amorphous InGaZnO4 (cooled at 3 K/ps), O atom (bonded to 2 Ga and 2 Zn at 1.90 to 2.18 Å), defect-free, quenched sample 3 / r²SCAN (remark: such values missed their lab check; a learned potential made the glass) / ¹⁷O quadrupole coupling constant (C_Q) 3.99 MHz / EFG asymmetry parameter η 0.30
non-crystalline In-Zn oxide of metal composition In:Zn = 5:1, O atom (bonded to 4 In at 2.10 to 2.50 Å), sample 1, generated by quenching, no defect introduced / r²SCAN (remark: such values missed their lab check; a learned potential made the glass) / ¹⁷O quadrupole coupling constant (C_Q) 2.88 MHz / EFG asymmetry parameter η 0.52
amorphous In-Ga-Zn oxide (In:Ga:Zn = 1:3:6), O atom (bonded to 1 Ga and 3 Zn; 3.05 Å from the defect) at interstitial H (charge -1; as H on metal; nearest metals Ga at 1.6 Å, In at 2.4 Å, Zn at 2.9 Å, Ga at 2.9 Å and Ga at 3.0 Å) / LAK on r2SCAN geometries (remark: such values missed their lab check; a learned potential made the glass; usually not the lowest form at this charge) / ¹⁷O quadrupole coupling constant (C_Q) -2.32 MHz
amorphous In-Ga-Zn-O (In:Ga:Zn = 2:1:2), O atom (bonded to 1 Ga and 3 Zn at 1.85 to 2.08 Å), sample 3, generated by quenching, no defect introduced / r²SCAN (remark: such values missed their lab check; a learned potential made the glass) / ¹⁷O quadrupole coupling constant (C_Q) -2.82 MHz / EFG asymmetry parameter η 0.72
non-crystalline In-Zn oxide of metal composition In:Zn = 1:3, O atom (bonded to 2 In and 2 Zn; 3.16 Å from the defect) at interstitial H (charge -1; as a hydroxyl; nearest metals Zn at 2.3 Å, Zn at 2.5 Å, Zn at 2.6 Å, In at 2.7 Å and Zn at 3.0 Å) / r²SCAN (remark: such values missed their lab check; a learned potential made the glass; it may ionize in a larger cell; metals trap two of the electrons, and in HSE06 such forms are almost never as stable as charge +1) / ¹⁷O quadrupole coupling constant (C_Q) 1.39 MHz / EFG asymmetry parameter η 0.83
non-crystalline In-Ga oxide of metal composition In:Ga = 3:1, O atom (bonded to 4 In; to 3 In without the defect; 3.54 Å from the defect) at an O vacancy holding one H (charge -1; as H on metal; the missing O was bonded to 3 In and 1 Ga; nearest metals Ga at 1.3 Å, In at 1.7 Å, In at 2.6 Å, In at 2.6 Å and In at 3.7 Å) / HSE06 on r2SCAN geometries (remark: such values missed their lab check; a learned potential made the glass; metals trap two of the electrons, and in HSE06 such forms are almost never as stable as charge +1) / ¹⁷O quadrupole coupling constant (C_Q) -2.67 MHz
non-crystalline Ga-Zn oxide of metal composition Ga:Zn = 1:2, O atom (bonded to 2 Ga and 1 Zn; 3.85 Å from the defect) at an O vacancy (charge 0; the missing O was bonded to 1 Ga and 2 Zn; nearest metals Zn at 1.4 Å, Ga at 1.5 Å, Zn at 2.2 Å, Ga at 3.2 Å and Ga at 3.5 Å) / HSE06 on r2SCAN geometries (remark: such values missed their lab check; a learned potential made the glass) / ¹⁷O quadrupole coupling constant (C_Q) 5.75 MHz
amorphous In-Ga-Zn-O (In:Ga:Zn = 4:2:3), O atom (bonded to 2 In and 2 Zn; 2.53 Å from the defect) at an O vacancy holding one H (charge -1; as H on metal; the missing O was bonded to 3 In; nearest metals In at 1.4 Å, In at 2.1 Å, In at 2.3 Å, Zn at 2.9 Å and Zn at 3.3 Å) / HSE06 on r2SCAN geometries (remark: such values missed their lab check; a learned potential made the glass; it may ionize in a larger cell; metals trap two of the electrons, and in HSE06 such forms are almost never as stable as charge +1) / ¹⁷O quadrupole coupling constant (C_Q) 2.57 MHz
amorphous In-Ga-Zn-O (In:Ga:Zn = 5:1:6), O atom (bonded to 1 Ga and 3 Zn; 3.88 Å from the defect) at an O vacancy holding one H (charge +1; as H on metal; the missing O was bonded to 1 In, 1 Ga and 2 Zn; nearest metals Ga at 1.8 Å, Zn at 2.0 Å, In at 2.1 Å, Zn at 2.7 Å and Zn at 3.0 Å) / LAK on r2SCAN geometries (remark: such values missed their lab check; a learned potential made the glass) / ¹⁷O quadrupole coupling constant (C_Q) 3.88 MHz
amorphous In-Ga-Zn-O (In:Ga:Zn = 1:2:1), O atom (bonded to 1 In, 1 Ga and 2 Zn at 1.89 to 2.11 Å), sample 1, generated by quenching, no defect introduced / LAK on r2SCAN geometries (remark: such values missed their lab check; a learned potential made the glass) / ¹⁷O quadrupole coupling constant (C_Q) 1.58 MHz
amorphous In-Ga-Zn-O (In:Ga:Zn = 2:1:1), O atom (bonded to 1 In and 2 Zn; 3.96 Å from the defect) at an O vacancy (charge +2; the missing O was bonded to 2 In, 1 Ga and 1 Zn; nearest metals Zn at 2.2 Å, Ga at 2.4 Å, In at 2.4 Å, In at 2.6 Å and Zn at 3.5 Å) / r²SCAN (remark: such values missed their lab check; a learned potential made the glass; the sign means little, as η is near 1) / ¹⁷O quadrupole coupling constant (C_Q) 4.60 MHz / EFG asymmetry parameter η 0.95
non-crystalline In-Zn oxide of metal composition In:Zn = 1:1, O atom (bonded to 2 In and 2 Zn; to 2 In and 1 Zn without the defect; 3.82 Å from the defect) at interstitial H (charge -1; as a hydroxyl; nearest metals In at 2.7 Å, In at 2.7 Å, In at 2.9 Å, In at 3.1 Å and Zn at 3.1 Å) / LAK on r2SCAN geometries (remark: such values missed their lab check; a learned potential made the glass; it may ionize in a larger cell; metals trap two of the electrons, and in HSE06 such forms are almost never as stable as charge +1; includes a lasting rearrangement of the glass; the sign means little, as η is near 1) / ¹⁷O quadrupole coupling constant (C_Q) 2.21 MHz
amorphous Ga2O3, O atom (bonded to 3 Ga; 3.86 Å from the defect) at interstitial H (charge +1; as a hydroxyl; nearest metals Ga at 2.4 Å, Ga at 2.5 Å, Ga at 2.6 Å, Ga at 2.7 Å and Ga at 3.2 Å) / LAK on r2SCAN geometries (remark: such values missed their lab check; a learned potential made the glass) / ¹⁷O quadrupole coupling constant (C_Q) 4.24 MHz
amorphous In-Ga-Zn-O (In:Ga:Zn = 1:3:2), O atom (bonded to 1 In, 1 Ga and 1 Zn at 1.78 to 2.12 Å), sample 2, generated by quenching, no defect introduced / r²SCAN (remark: such values missed their lab check; a learned potential made the glass) / ¹⁷O quadrupole coupling constant (C_Q) 4.68 MHz / EFG asymmetry parameter η 0.87
amorphous In-Ga-Zn-O (In:Ga:Zn = 2:2:1), O atom (of a hydroxyl; neighbours Ga at 1.96 Å (which has 5 O), In at 2.37 Å (5 O), In at 2.40 Å (6 O); H at 0.976 Å; 0.98 Å from the defect) at interstitial H (charge +1; as a hydroxyl; nearest metals Ga at 2.4 Å, In at 2.6 Å, In at 2.7 Å, In at 3.0 Å and Ga at 3.3 Å) / HSE06 on r2SCAN geometries (remark: such values missed their lab check; a learned potential made the glass; includes a lasting rearrangement of the glass) / ¹⁷O quadrupole coupling constant (C_Q) 5.41 MHz / EFG asymmetry parameter η 0.77
amorphous In-Ga-Zn oxide (In:Ga:Zn = 3:1:2), O atom (of a hydroxyl; neighbours In at 2.29 Å (which has 6 O), In at 2.32 Å (5 O), In at 2.37 Å (4 O); H at 0.977 Å; 0.98 Å from the defect) at interstitial H (charge -1; as a hydroxyl; nearest metals In at 2.7 Å, In at 2.8 Å, In at 2.8 Å, Ga at 2.9 Å and Zn at 3.3 Å) / r²SCAN (remark: such values missed their lab check; a learned potential made the glass; it may ionize in a larger cell; metals trap two of the electrons, and in HSE06 such forms are almost never as stable as charge +1) / ¹⁷O quadrupole coupling constant (C_Q) -5.78 MHz / EFG asymmetry parameter η 0.24
amorphous In-Ga-Zn oxide (In:Ga:Zn = 4:1:1), O atom (bonded to 3 In; 3.25 Å from the defect) at an O vacancy (charge +2; the missing O was bonded to 1 In, 1 Ga and 2 Zn; nearest metals In at 2.3 Å, Zn at 2.4 Å, Zn at 2.5 Å, Ga at 3.1 Å and Zn at 3.2 Å) / r²SCAN (remark: such values missed their lab check; a learned potential made the glass; includes a lasting rearrangement of the glass) / ¹⁷O quadrupole coupling constant (C_Q) 5.71 MHz / EFG asymmetry parameter η 0.46
non-crystalline Ga-Zn oxide of metal composition Ga:Zn = 1:5, O atom (bonded to 3 Zn; 3.75 Å from the defect) at interstitial H (charge +1; as a hydroxyl; nearest metals Zn at 2.4 Å, Zn at 2.6 Å, Zn at 2.6 Å, Zn at 2.6 Å and Zn at 2.7 Å) / HSE06 on r2SCAN geometries (remark: such values missed their lab check; a learned potential made the glass) / ¹⁷O quadrupole coupling constant (C_Q) 5.14 MHz